At the transition-state theory on rev-vdW-DF2//r2SCAN+rVV10 level, the reaction O-Al(iBu)2* + NH3 → O-Al(iBu)(NH2)* + isobutane (co-reactant's ligand exchange; following O-H* + Al(iBu)3 → O-Al(iBu)2* + isobutane; the grafted Al is bonded to one O and one OH of the surface) on (101)-oriented alpha-cristobalite SiO2 with a silanol number of 4.9 OH/nm2 (all single silanols) (1.63 nm² cell) (remark: r2SCAN+rVV10 missed its lab check on barriers; a barrierless path may exist) shows a log_10 k(400 °C) for barrier crossing by the adsorbed reactant (k in s⁻¹) of 7.1.
According to transition-state theory on rev-vdW-DF2//r2SCAN+rVV10, the etch step (*N)2(*NH)Si(OCH3) + HF(g) + H2O(g) → (*N)2(*NH)SiF + CH3OH(g) + H2O(g) (HF replacing OCH3, with H2O as the proton's relay) on (0001)-oriented β-Si3N4 covered by NH2 and NH species at respective areal densities of 6.0 and 6.0 per nm² (1.50 nm² cell) (remark: r2SCAN+rVV10 missed its lab check on barriers; a lower path may exist; a proton is already shared or passed in the adsorbed state) has a log10 of the forward rate constant (s⁻¹) at 25 °C, starting from the adsorbed reactant of -20.7, a log10 of the forward rate constant (s⁻¹) at 250 °C, starting from the adsorbed reactant of -7.2 and a log10 of the forward rate constant (s⁻¹) at 600 °C, starting from the adsorbed reactant of 0.0.